Simulation summary

Within r2SCAN meta-GGA, the Zn impurity in a Σ13 [-111](431) symmetric tilt boundary of BCC Mo (0.99 solute atoms/nm²) (remark: this method missed its lab check) is found to have a min. E_seg, E(most stable segregation site) − E(most stable site in bulk Mo) of -0.43 eV.